| compound | space group | case | theory | result |
|---|---|---|---|---|
| La2Zn4GaAl3 | P-4m2 | neutral La vacancy, 30-atom cell, from the pure elements | r2SCAN+D3(BJ) | formation energy E_f 4.82 eV |
| Tl2GeF6 | P-3m1 | (11-20)-oriented surface, 5.8 Å thick film | GGA-PBEsol | surface energy γ 0.19 J/m^2 |